First-principles data

At the transition-state theory on r2SCAN+rVV10 level, the reaction O-H* + Ru(EtCp)2 → O-Ru(EtCp)* + EtCpH (Ru(EtCp)2 = bis(ethylcyclopentadienyl)ruthenium) at a full inhibitor layer of tris(dimethylamino)(methyl)silane (bound by SiMe(NMe2)3 + H* → SiC5H15N2* + C2H7N; 1.4 per nm²), less one molecule per cell, on amorphous SiO2 surface with an OH density of 4.1 nm⁻² (1.45 nm² supercell, gas pressure 10 Pa) (remark: not checked against measurements; one patch of a glass that a learned potential made; the slab has a lower form; with estimated vibrations) shows a lg(A/s⁻¹), desorption of the gaseous product, T = 250 °C of 18.9.